Computed values

K2ReN3 in #63 by r²SCAN -> ρ 4.16 g/cm3, formation energy ΔE_cp relative to the most competing phases 49 meV per atom, cohesive energy of the solid 4.34 eV atom⁻¹
TaIrSi in F-43m by r2SCAN+rVV10 -> ρ 12.95 g/cm3, formation energy ΔE_cp relative to the most competing phases 78 meV per atom, cohesive energy of the solid 7.72 eV atom⁻¹